[DFT (LDA)] P2S3 in Pnma: computed smallest direct gap = 0.767 eV
[MACE-MPA-0 (machine-learned potential)] As1 Lu2 Te1 in No. 194: Hill shear modulus = 34.39 GPa, Young's modulus E in the Hill approximation = 86.83 GPa, elastic tensor component C11 = 109.3 GPa, elastic tensor component C12 = 35.00 GPa, elastic tensor component C13 = 44.28 GPa, elastic tensor component C33 = 84.35 GPa
[PBEsol+SOC] Bi1 In2 Ir1 O8 in No. 65: computed band-gap energy = 0.00 eV
[rev-vdW-DF2] Sn3 Ta1 Te8 in No. 164: N(E) within ~0.4 eV of EF = 0.629 states/eV per atom
[DFT-PBEsol] MgZrF6 (magnesium fluorozirconate) in No. 123, ε_biax = +1.6% in the (001) plane: E_strain = 5.412 meV per atom, average of the two in-plane principal stresses (tension taken as positive) = 3.675 GPa
[DFT-r2SCAN] Ag2 Ga2 Sc1 Sr1 in No. 164: bulk modulus B = 62 GPa
[PET-MAD-S 1.6 (machine-learned potential)] Cd1 Pb1 Se4 Sn2 in No. 67: transverse acoustic velocity vT in polycrystalline form = 1.911 km s⁻¹, θD^el = 212.1 K
[DFT-PBEsol] Au5 Ni1 P1 in No. 123: volume = 16.5 Å³ per atom